Calculated properties

At the r2SCAN+rVV10 with HSE06 band edges level, the Fm-3m SrS(100)/F-43m TmNiSb(100) heterojunction, fit 2 (remark: 4f levels left out) shows a valence band offset ΔE<sub>v</sub> (positive if lower in TmNiSb) of -3.25 eV and a conduction band offset ΔE<sub>c</sub> (positive if lower in TmNiSb) of -0.219 eV.
At the r²SCAN level, WNb<sub>2</sub>B<sub>2</sub> [P4/mbm, No. 127] shows a ρ<sub>calc</sub> of 10.60 g cm⁻³, an energy relative to competing phases of -6 meV atom⁻¹, a cohesive energy of 7.33 eV/atom and an electronic DOS g(E<sub>F</sub>) of 0.25 per eV per atom.
According to r²SCAN, the amorphous Al<sub>2</sub>O<sub>3</sub>/LaSn interface (remark: a learned potential made the glass) has a work function of the separated electrode of 2.52 eV and an ideal work of separation with unrelaxed surfaces of 2.13 J/m^2.
According to r2SCAN+rVV10, Fm-3m Al(100) on top of R-3m CuInO<sub>2</sub>(01-12) has a shortest interfacial contact distance of 1.82 Å and an interfacial dipole of 0.286 eV.
At the r2SCAN+rVV10 level, P63/mmc MoSe2(0001) on R-3m Bi2Te2S(0001) shows a work of separation of 0.276 J/m^2, a shortest interfacial contact distance of 3.66 Å and an interfacial dipole of 0.0426 eV.
At the r2SCAN+rVV10 with HSE06 band edges level, the P4<sub>2</sub>/mnm ZnF<sub>2</sub>(101)/C2/m Ga<sub>2</sub>O<sub>3</sub>(100) heterojunction shows a valence band offset ΔE<sub>v</sub> (positive if lower in Ga<sub>2</sub>O<sub>3</sub>) of -0.794 eV and a conduction band offset ΔE<sub>c</sub> (positive if lower in Ga<sub>2</sub>O<sub>3</sub>) of 1.19 eV.
At the r²SCAN level, D022 VAl3 [I4/mmm] shows a ρ<sub>calc</sub> of 3.79 g cm⁻³, an energy relative to competing phases of -108 meV atom⁻¹, a cohesive energy of 4.20 eV/atom and an electronic DOS g(E<sub>F</sub>) of 0.17 per eV per atom.
At the r2SCAN+rVV10 level, Pm-3m YMg(110) on top of Fm-3m Ca(100), fit 2 shows a work of separation of 1.25 J/m^2, a shortest interfacial contact distance of 3.30 Å and a work function difference (YMg minus Ca) of 0.891 eV.
According to r2SCAN+rVV10, Fm-3m Ag(100) on top of Pm-3m HfIr<sub>3</sub>(100), fit 2 has a work of separation of 3.69 J/m^2, a shortest interfacial contact distance of 2.90 Å and a work function difference (Ag minus HfIr<sub>3</sub>) of -0.539 eV.
According to r2SCAN+rVV10, Fm-3m AgCl(100) on top of I4<sub>1</sub>/a SrMoO<sub>4</sub>(001) has a work of separation of 0.668 J/m^2, a shortest interfacial contact distance of 2.40 Å and an interfacial dipole of 0.0824 eV.
At the r2SCAN+rVV10 level, Fm-3m Li2O(111) on Cm ScAl3N4(010) [wurtzite (11-20)] shows a work of separation of 1.26 J/m^2, a shortest interfacial contact distance of 1.80 Å and an interfacial dipole of -1.61 eV.
According to r2SCAN+rVV10 with HSE06 band edges, the Fm-3m BaO(100)/Pnma YScO<sub>3</sub>(001) heterojunction has a valence band offset ΔE<sub>v</sub> (positive if lower in YScO<sub>3</sub>) of 0.719 eV and a conduction band offset ΔE<sub>c</sub> (positive if lower in YScO<sub>3</sub>) of -2.36 eV.
At the r2SCAN+rVV10 level, P6<sub>3</sub>/mmc Zr(0001) on top of P6<sub>3</sub>/mmc Hf(0001) shows a work of separation of 4.14 J/m^2, a shortest interfacial contact distance of 3.14 Å and a work function difference (Zr minus Hf) of -0.204 eV.
At the r2SCAN+rVV10 with HSE06 band edges level, P-62m Pd2Si(0001) on Pbam Ca2SnO4(010) (remark: this method failed a lab check: a barrier's change between two metals on one substrate) shows an electron barrier height of 1.55 eV and a hole barrier height of 2.93 eV.
At the r2SCAN+rVV10 level, P6<sub>3</sub>/mmc WS<sub>2</sub>(0001) on top of F-43m AlP(110) shows a work of separation of 0.258 J/m^2, a shortest interfacial contact distance of 3.41 Å and an interfacial dipole of -0.0313 eV.
According to r2SCAN+rVV10, Pmn21 Cu2MgSiS4(110) on 4H SiC(10-10) has a work of separation of 1.71 J/m^2, a shortest interfacial contact distance of 1.85 Å and an interfacial dipole of -0.0421 eV.